First-principles data

the aqueous equilibrium [Al(OH)(H2O)5]²⁺ ⇌ [Al(OH)2(H2O)3]⁺ + H2O + H⁺ / ωB97M-V/SMD//B3LYP-D4 with 12 explicit outer waters (remark: this method missed its lab check; the method's mean absolute error on like measurements is 1.6 log units) / acid dissociation exponent at 25 °C 7.5 / standard-state reaction Gibbs free energy (25 °C) 42.9 kJ/mol
aqueous-phase deprotonation step [TiCl3(OH)(H2O)2] → [TiOCl3(H2O)2]⁻ + H⁺ / ωB97M-V/SMD//B3LYP-D4 with 12 explicit outer waters (remark: this method missed its lab check; the method's mean absolute error on like measurements is 1.6 log units) / acid dissociation exponent at 25 °C 1.4 / standard-state reaction Gibbs free energy (25 °C) 8.2 kJ/mol
the aqueous equilibrium C4H5NO2 ⇌ C4H4NO2⁻ + H⁺, ligand, in any protonation state: succinimidate / PBE0-D3(BJ)/SMD//B3LYP-D4 with 12 explicit outer waters (remark: the method's mean absolute error on like measurements is 1.6 log units; a structure keeps a stray imaginary mode) / acid dissociation exponent at 25 °C 8.1
acid ionization C2H6NO2⁺(aq) ⇌ H⁺(aq) + C2H5NO2(aq), ligand, in any protonation state: acetohydroxamate / ωB97M-V/C-PCM//B3LYP-D4 with no outer waters and a literature proton hydration energy (remark: the same calculation in ωB97M-V/SMD missed its lab check) / acid dissociation exponent at 25 °C -8.3
aqueous-phase deprotonation step [Sb(C2H4NO2)(OH)2(H2O)] → [Sb(C2H4NO2)(OH)3]⁻ + H⁺, ligand, in any protonation state: glycinate / PBE0-D3(BJ)/SMD//B3LYP-D4 with 12 explicit outer waters (remark: the same calculation in ωB97M-V/SMD missed its lab check; the method's mean absolute error on like measurements is 2.2 log units; a species may have a lower form) / acid dissociation exponent at 25 °C 6.2
the aqueous equilibrium [Pt(NH3)2(H2O)2]²⁺ ⇌ [Pt(NH3)2(OH)(H2O)]⁺ + H⁺ / PBE0-D3(BJ)/SMD//B3LYP-D4 with no outer waters and a literature proton hydration energy (remark: the same calculation in ωB97M-V/SMD missed its lab check; the method's mean absolute error on like measurements is 4.1 log units) / acid dissociation exponent at 25 °C 3.5
Ni(C4H4O6)(H2O)5(aq) = Ni(C4H3O6)(H2O)3⁻ + 2 H2O + H⁺, ligand, in any protonation state: L-tartrate / PBE0-D3(BJ)/SMD//B3LYP-D4 with no outer waters and a literature proton hydration energy (remark: the same calculation in ωB97M-V/SMD missed its lab check; the method's mean absolute error on like measurements is 4.1 log units) / acid dissociation exponent at 25 °C 12.1
the aqueous equilibrium [GeCl3(OH)2]⁻ + H2O ⇌ [GeCl3(OH)3]²⁻ + H⁺ / DLPNO-CCSD(T)/CBS//B3LYP-D4 plus ωB97M-V/SMD solvation with no outer waters and a literature proton hydration energy (remark: the same calculation in ωB97M-V/SMD missed its lab check; the method's mean absolute error on like measurements is 4.4 log units) / acid dissociation exponent at 25 °C 16.0
acid ionization C5H10NO2⁺(aq) ⇌ H⁺(aq) + C5H9NO2(aq), ligand, in any protonation state: L-prolinate / ωB97M-V/C-PCM//B3LYP-D4 with no outer waters and a literature proton hydration energy (remark: the same calculation in ωB97M-V/SMD missed its lab check) / acid dissociation exponent at 25 °C 1.0
loss of H⁺ and H2O from [Mn(HO2)(H2O)5]²⁺ to give [Mn(O2)(H2O)4]⁺ in aqueous solution, ligand, in any protonation state: peroxide / LC-ωPBE-D3(BJ)/SMD//B3LYP-D4 with no outer waters and a literature proton hydration energy (remark: the same calculation in ωB97M-V/SMD missed its lab check; the method's mean absolute error on like measurements is 4.1 log units; spin-contaminated) / acid dissociation exponent at 25 °C -5.4
acid dissociation [Ga(C6H4O2)(H2O)4]⁺ ⇌ [Ga(C6H4O2)(OH)(H2O)3] + H⁺ in water, ligand, in any protonation state: catecholate / r²SCAN-D4/SMD//B3LYP-D4 with 12 explicit outer waters (remark: the same calculation in ωB97M-V/SMD missed its lab check; the method's mean absolute error on like measurements is 2.6 log units) / acid dissociation exponent at 25 °C 3.4
dissociation of C3H7NO2S into H⁺ and C3H6NO2S⁻ in aqueous solution, ligand, in any protonation state: L-cysteinate / DLPNO-CCSD(T)/CBS//B3LYP-D4 plus ωB97M-V/SMD solvation with no outer waters and a literature proton hydration energy (remark: the same calculation in ωB97M-V/SMD missed its lab check; the method's mean absolute error on like measurements is 3.2 log units) / acid dissociation exponent at 25 °C 10.6
the aqueous equilibrium C6H10N3O2⁺ ⇌ C6H9N3O2 + H⁺, ligand, in any protonation state: L-histidinate / ωB97M-V/SMD//B3LYP-D4 with 12 explicit outer waters (remark: the method's mean absolute error on like measurements is 1.1 log units) / acid dissociation exponent at 25 °C 6.4 / standard-state reaction Gibbs free energy (25 °C) 36.6 kJ/mol
H⁺ dissociation from aqueous [B(HO2)(OH)3]⁻ to form [B(O2)(OH)3]²⁻, ligand, in any protonation state: peroxide / ωB97M-V/SMD//B3LYP-D4 with 12 explicit outer waters plus a DLPNO-CCSD(T) correction found without them (remark: the same calculation in ωB97M-V/SMD missed its lab check; the method's mean absolute error on like measurements is 1.9 log units) / acid dissociation exponent at 25 °C 11.7
[CeF2(H2O)6]⁺(aq) ⇌ [CeF2(OH)(H2O)2](aq) + 3 H2O + H⁺(aq) / LC-ωPBE-D3(BJ)/SMD//B3LYP-D4 with no outer waters and a literature proton hydration energy (remark: the same calculation in ωB97M-V/SMD missed its lab check; the method's mean absolute error on like measurements is 4.1 log units) / acid dissociation exponent at 25 °C 10.4
deprotonation of aqueous HSO3⁻ to give SO3²⁻ and H⁺, ligand, in any protonation state: sulfite / PBE0-D3(BJ)/SMD//B3LYP-D4 with no outer waters and a literature proton hydration energy (remark: the same calculation in ωB97M-V/SMD missed its lab check; the method's mean absolute error on like measurements is 3.8 log units) / acid dissociation exponent at 25 °C 17.2
formation of [Ge(HPO4)(OH)3]⁻ from aqueous [Ge(H2PO4)(OH)3(H2O)] with release of H2O and H⁺, ligand, in any protonation state: phosphate / DLPNO-CCSD(T)/CBS//B3LYP-D4 plus ωB97M-V/SMD solvation with no outer waters and a literature proton hydration energy (remark: the same calculation in ωB97M-V/SMD missed its lab check; the method's mean absolute error on like measurements is 4.4 log units) / acid dissociation exponent at 25 °C -2.2
addition of H2O to [Si(C2O4)(OH)3]⁻ with loss of H⁺ to form [Si(C2O4)(OH)4]²⁻ in aqueous media, ligand, in any protonation state: oxalate / DLPNO-CCSD(T)/CBS//B3LYP-D4 plus ωB97M-V/SMD solvation with no outer waters and a literature proton hydration energy (remark: the same calculation in ωB97M-V/SMD missed its lab check; the method's mean absolute error on like measurements is 4.4 log units) / acid dissociation exponent at 25 °C 15.9
the aqueous equilibrium [SeO2(OH)2] ⇌ [SeO3(OH)]⁻ + H⁺ / r²SCAN-D4/SMD//B3LYP-D4 with 12 explicit outer waters (remark: the same calculation in ωB97M-V/SMD missed its lab check; the method's mean absolute error on like measurements is 2.6 log units; a structure keeps a stray imaginary mode; a species often fell apart among outer waters) / acid dissociation exponent at 25 °C -3.3
the aqueous equilibrium [Au(OH)3(H2O)] ⇌ [Au(OH)4]⁻ + H⁺ / PBE0-D3(BJ)/SMD//B3LYP-D4 with no outer waters and a literature proton hydration energy (remark: the same calculation in ωB97M-V/SMD missed its lab check; the method's mean absolute error on like measurements is 4.1 log units) / acid dissociation exponent at 25 °C 3.8
aqueous-phase deprotonation reaction [Co(C3H4N2)(H2O)5]²⁺ → [Co(C3H4N2)(OH)(H2O)4]⁺ + H⁺, ligand, in any protonation state: imidazole / PBE0-D3(BJ)/SMD//B3LYP-D4 with no outer waters and a literature proton hydration energy (remark: the same calculation in ωB97M-V/SMD missed its lab check; the method's mean absolute error on like measurements is 4.1 log units) / acid dissociation exponent at 25 °C 12.2
formation of [Hf(C3H2O4)(OH)3(H2O)]⁻ from aqueous [Hf(C3H2O4)(OH)2(H2O)3] with release of H2O and H⁺, ligand, in any protonation state: malonate / r²SCAN-D4/SMD//B3LYP-D4 with no outer waters and a literature proton hydration energy (remark: the same calculation in ωB97M-V/SMD missed its lab check; the method's mean absolute error on like measurements is 4.0 log units) / acid dissociation exponent at 25 °C 2.2
aqueous-phase deprotonation step [Co(C2H6O7P2)(H2O)4] → [Co(C2H5O7P2)(H2O)4]⁻ + H⁺, ligand, in any protonation state: 1-hydroxyethane-1,1-diphosphonate / r²SCAN-D4/SMD//B3LYP-D4 with no outer waters and a literature proton hydration energy (remark: the same calculation in ωB97M-V/SMD missed its lab check; the method's mean absolute error on like measurements is 4.0 log units) / acid dissociation exponent at 25 °C 5.0
aqueous-phase deprotonation step [NbOF(OH)2(H2O)2] → [NbOF(OH)3(H2O)]⁻ + H⁺ / LC-ωPBE-D3(BJ)/SMD//B3LYP-D4 with no outer waters and a literature proton hydration energy (remark: the same calculation in ωB97M-V/SMD missed its lab check; the method's mean absolute error on like measurements is 4.1 log units) / acid dissociation exponent at 25 °C 7.0